{"formula": "OH-terminated amorphous SiO₂ (4.1 OH nm⁻²)", "case": "tetrakis(dimethylamido)hafnium adsorbed on a full inhibitor layer of 2,2,6,6-tetramethyl-3,5-heptanedione (enol) (bound by Hthd + OH* → C11H19O2* + H2O; 1.4 per nm²), less one molecule per cell,, 1.45 nm² cell, gas at 10 Pa", "xc": "transition-state theory on optB88-vdW//r²SCAN+rVV10", "remark": "not checked against measurements; one patch of a glass that a learned potential made; the slab has a lower form; with estimated vibrations", "log10 θeq of the intact molecule at 250 °C, neglecting reactions": -5.5}
{"formula": "clean (0001) surface of ruthenium", "case": "bis(ethylcyclopentadienyl)ruthenium adsorbed on a full inhibitor layer of C6H6 (bound by C6H6 → C6H6*; 2.5 per nm²), 1.57 nm² cell, gas at 10 Pa", "xc": "transition-state theory on optB88-vdW//r²SCAN+rVV10", "remark": "not checked against measurements; with estimated vibrations", "log10 θeq of the intact molecule at 250 °C, neglecting reactions": -6.0}
{"formula": "amorphous Si3N4 with 4.3 NH2 and 4.3 NH per nm²", "case": "(2,4-dimethylpentadienyl)(ethylcyclopentadienyl)ruthenium adsorbed on a full inhibitor layer of acetylacetone (enol) (bound by Hacac + NH2* → C5H7O2* + NH3; 3.4 per nm²), less one molecule per cell,, 1.16 nm² cell, gas at 10 Pa", "xc": "transition-state theory on rev-vdW-DF2//r²SCAN+rVV10", "remark": "not checked against measurements; crowded by its periodic images; one patch of a glass that a learned potential made; the slab has a lower form; with estimated vibrations", "log10 θeq of the intact molecule at 250 °C, neglecting reactions": -8.2}